Computed values

rev-vdW-DF2 predicts that Al(CH₃)₂BrCl/Al₃Sc(111) with mixed Al/Sc termination has a shortest bond from adsorbate Br to surface Sc of 2.83 Å, a shortest bond from adsorbate Cl to surface Sc of 2.61 Å, a Al-Br bond length within the adsorbate of 2.58 Å, a Al-C bond length within the adsorbate of 1.95 Å and a Al-Cl bond length within the adsorbate of 2.30 Å.